Q: What does r²SCAN+rVV10 give for the cesium strontium hydride Cs2SrH4 in #139?
A: The ρ_calc is 3.32 g/cm³ and the atomisation energy per atom is 2.28 eV atom⁻¹.

Task: estimate the r2SCAN result for ZrTiInN in P-3m1.
Answer: ρ_calc 6.97 g/cm³, formation energy with respect to competing phases 27 meV atom⁻¹, atomisation energy per atom 5.58 eV atom⁻¹ and total DOS at the Fermi energy 0.43 per eV per atom